Computed values

According to HSE06 + transition-state theory with a kT/h prefactor, a regular Si-O bond near the interface of nitrided SiO2 on Si0.75Ge0.25(110) strained to Si (0.0 Å into the amorphous SiO2 from interface 1, total charge 0, reaction: among the atoms of Si-O + H2, a step that breaks H-H and forms Si-H and O-H) (remark: one path at one site in one model; a more direct path may be much lower; not checked against measurements) has a log10(k_f/s⁻¹) with zero-point energy correction at 125 °C of -8.9, a log10(k_f/s⁻¹) with zero-point energy correction at 400 °C of 0.2, a log10 k_r (s⁻¹, ZPE-corrected, T = 125 °C) of 7.1 and a log10 k_r (s⁻¹, ZPE-corrected, T = 400 °C) of 9.7. At the r2SCAN+rVV10 + transition-state theory with a kT/h prefactor level, a regular Si–O bond near the interface in a HfO2/SiO2/Si(110) stack (1.0 Å into the amorphous SiO2 from interface 1, the upper (110) face of Si against SiO2, total charge 0, reaction: among the atoms of Si-O + HF, a step that breaks O-H and F-H and forms O-H, Si-F, O-Hf and Si-F) (remark: one path at one site in one model; a more direct path may be much lower; not checked against measurements) shows a log10(k_f/s⁻¹) with zero-point energy correction at 125 °C of 2.4, a log10(k_f/s⁻¹) with zero-point energy correction at 400 °C of 6.9, a log10 k_r (s⁻¹, ZPE-corrected, T = 125 °C) of 8.8 and a log10 k_r (s⁻¹, ZPE-corrected, T = 400 °C) of 10.7. According to HISS + transition-state theory with a kT/h prefactor, trivalent Si (one dangling bond, neighbors Ge, O and Si) near the interface between SiO2 and (001)-oriented Si0.5Ge0.5 epitaxially strained to Si (0.7 Å into the Si0.5Ge0.5 from interface 2, total charge 0, reaction: Si-H + H′2 → Si-H′ + HH′) (remark: one path at one site in one model; the reactants have a lower arrangement; the same calculation in HSE06 missed its lab check) has a log10(k_f/s⁻¹) with zero-point energy correction at 125 °C of -8.7 and a log10(k_f/s⁻¹) with zero-point energy correction at 400 °C of 0.4. According to RPBE + transition-state theory with a kT/h prefactor, a single oxygen vacancy near the interface between (100)-oriented orthorhombic HfO2 and the amorphous SiO2 beneath it (0.3 Å into the orthorhombic HfO2 from interface 1, total charge 0, reaction: the O vacancy + H2 → 2 H on its cations) (remark: one path at one site in one model; the bonds that change differ from those named; not checked against measurements) has a log10(k_f/s⁻¹) with zero-point energy correction at 125 °C of -7.5, a log10(k_f/s⁻¹) with zero-point energy correction at 400 °C of 1.1, a log10 k_r (s⁻¹, ZPE-corrected, T = 125 °C) of -8.7 and a log10 k_r (s⁻¹, ZPE-corrected, T = 400 °C) of 0.4. According to HISS + transition-state theory with a kT/h prefactor, a regular N atom near the interface of nitrided SiO2 on the polar faces of 4H-SiC (1.2 Å into the amorphous SiO2 from interface 1, the Si face, (0001), of 4H-SiC against nitrided SiO2, total charge +1, reaction: H in a bond of the channel → H on the interface's N) (remark: one path at one site in one model; not checked against measurements) has a log10(k_f/s⁻¹) with zero-point energy correction at 125 °C of 7.7, a log10(k_f/s⁻¹) with zero-point energy correction at 400 °C of 10.0, a log10 k_r (s⁻¹, ZPE-corrected, T = 125 °C) of -15.3 and a log10 k_r (s⁻¹, ZPE-corrected, T = 400 °C) of -3.6. At the HISS + transition-state theory with a kT/h prefactor level, a native O atom near the interface of HfO2 on Si(001) (0.3 Å into the amorphous HfO2 from interface 1, the upper (001) face of Si against HfO2, total charge +1, reaction: H in a bond of the channel → H on the interface's O) (remark: one path at one site in one model; more than one step, with one saddle converged; not checked against measurements) shows a log10(k_f/s⁻¹) with zero-point energy correction at 125 °C of -12.3, a log10(k_f/s⁻¹) with zero-point energy correction at 400 °C of -1.8, a log10 k_r (s⁻¹, ZPE-corrected, T = 125 °C) of -2.3 and a log10 k_r (s⁻¹, ZPE-corrected, T = 400 °C) of 4.1. At the HSE06 + transition-state theory with a kT/h prefactor level, an N DB with three Ga back bonds near the Al2SiO5/(0001) GaN interface (1.0 Å into the GaN from interface 2, the N face, (000-1), of GaN against Al2SiO5, total charge 0, reaction: N-H + H′2 → N-H′ + HH′) (remark: one path at one site in one model; not checked against measurements) shows a log10(k_f/s⁻¹) with zero-point energy correction at 125 °C of -14.1, a log10(k_f/s⁻¹) with zero-point energy correction at 400 °C of -2.8, a log10 k_r (s⁻¹, ZPE-corrected, T = 125 °C) of -14.1 and a log10 k_r (s⁻¹, ZPE-corrected, T = 400 °C) of -2.8. According to HSE06 + transition-state theory with a kT/h prefactor, a threefold-coordinated Ge atom with one dangling bond and three Ge neighbours, near the interface between SiO2 and Ge(001) (1.1 Å into the Ge from interface 2, total charge +1, reaction: Ge-H → bare Ge + H in a nearby bond) (remark: one path at one site in one model; a carrier stays in the bands, so the reacting atoms have another charge; not checked against measurements) has a log10(k_f/s⁻¹) with zero-point energy correction at 125 °C of -11.1 and a log10(k_f/s⁻¹) with zero-point energy correction at 400 °C of -1.1. At the HISS + transition-state theory with a kT/h prefactor level, a pristine Al-Sn bond near the interface of non-crystalline Al2O3 on SnO(001) (0.7 Å into the SnO from interface 1, total charge 0, reaction: Al-Sn + NH3 → Al-NH2 + H-Sn) (remark: one path at one site in one model; may include a change elsewhere in the stack; not checked against measurements) shows a log10(k_f/s⁻¹) with zero-point energy correction at 125 °C of -22.8, a log10(k_f/s⁻¹) with zero-point energy correction at 400 °C of -8.0, a log10 k_r (s⁻¹, ZPE-corrected, T = 125 °C) of -9.0 and a log10 k_r (s⁻¹, ZPE-corrected, T = 400 °C) of 0.2. At the r2SCAN+rVV10 + transition-state theory with a kT/h prefactor level, the •Si≡O3 defect near the SiO2/Si(001) interface (3.1 Å into the amorphous SiO2 from interface 1, total charge 0, reaction: Si• + HF → Si-F + H) (remark: one path at one site in one model; not checked against measurements) shows a log10(k_f/s⁻¹) with zero-point energy correction at 125 °C of 4.1 and a log10(k_f/s⁻¹) with zero-point energy correction at 400 °C of 8.0. According to r2SCAN+rVV10 + transition-state theory with a kT/h prefactor, a near-interface O vacancy in HfO2/SiO2/strained Si0.75Ge0.25(001) (in-plane lattice constant of Si) (1.2 Å into the amorphous SiO2 from interface 1, the upper (001) face of Si0.75Ge0.25 against SiO2, total charge 0, reaction: Si-Si + H2O → Si-OH + H-Si) (remark: one path at one site in one model; may include a change elsewhere in the stack; not checked against measurements) has a log10(k_f/s⁻¹) with zero-point energy correction at 125 °C of 5.6, a log10(k_f/s⁻¹) with zero-point energy correction at 400 °C of 8.8, a log10 k_r (s⁻¹, ZPE-corrected, T = 125 °C) of -19.8 and a log10 k_r (s⁻¹, ZPE-corrected, T = 400 °C) of -6.2. At the HISS + transition-state theory with a kT/h prefactor level, a regular Ge–Ge linkage near the (001) Ge/GeO2 interface (model #2) (0.0 Å into the Ge from interface 1, total charge 0, reaction: Ge-Ge + HF → Ge-F + H-Ge) (remark: one path at one site in one model; may include a change elsewhere in the stack; not checked against measurements) shows a log10(k_f/s⁻¹) with zero-point energy correction at 125 °C of -11.4 and a log10(k_f/s⁻¹) with zero-point energy correction at 400 °C of -1.3. At the r2SCAN + transition-state theory with a kT/h prefactor level, near-interfacial V_O in an amorphous Hf0.5Zr0.5O2/SiO2 bilayer, both layers amorphous (1.9 Å into the amorphous Hf0.5Zr0.5O2 from interface 1, total charge +1, reaction: H in the O vacancy → the vacancy + H on a nearby anion) (remark: one path at one site in one model; not checked against measurements) shows a log10(k_f/s⁻¹) with zero-point energy correction at 125 °C of -22.1 and a log10(k_f/s⁻¹) with zero-point energy correction at 400 °C of -7.6. At the r2SCAN+rVV10 + transition-state theory with a kT/h prefactor level, a near-interface N dangling bond with mixed back bonds (two Si, one Ga) for Si3N4 on polar-oriented Al0.25Ga0.75N (1.4 Å into the amorphous Si3N4 from interface 1, the metal face, (0001), of Al0.25Ga0.75N against Si3N4, total charge 0, reaction: N-H + H′2 → N-H′ + HH′) (remark: one path at one site in one model; more than one step, with one saddle converged; not checked against measurements) shows a log10(k_f/s⁻¹) with zero-point energy correction at 125 °C of -6.4, a log10(k_f/s⁻¹) with zero-point energy correction at 400 °C of 1.7, a log10 k_r (s⁻¹, ZPE-corrected, T = 125 °C) of -6.4 and a log10 k_r (s⁻¹, ZPE-corrected, T = 400 °C) of 1.7. According to HSE06 + transition-state theory with a kT/h prefactor, an O vacancy near the interface of amorphous Al2O3 on ZnO(11-20) (0.5 Å into the ZnO from interface 1, total charge +2, reaction: H in the O vacancy + H on a nearby anion → the vacancy + H2) (remark: one path at one site in one model; the reactants have a lower arrangement; not checked against measurements) has a log10(k_f/s⁻¹) with zero-point energy correction at 125 °C of 2.0 and a log10(k_f/s⁻¹) with zero-point energy correction at 400 °C of 6.7.